Computed values

crystal & system & functional & shortest magnesium-ruthenium distance [Å] & Bader charge q$_B$ of the Mg impurity [e] & increase in normal expansion over the pure, solute-free grain boundary [Å] \\
\hline
Mg impurity at the hcp Ru (11-22)[1-100] symmetric tilt GB & substituting for Ru, 1.06 solute atoms per nm² & r2SCAN meta-GGA & 2.67 & 1.60 & 0.01 \\